[binary-encounter-Bethe (BEB) theory on G0W0 levels//ωB97X-D3(BJ)] gaseous c-C5F10, name: decafluorocyclopentane (remark: not checked against measurements): total electron impact ionisation cross-section at 200 eV = 16.9 Å², total electron impact ionisation cross-section at 500 eV = 11.4 Å², total electron impact ionisation cross-section at 1000 eV = 7.29 Å²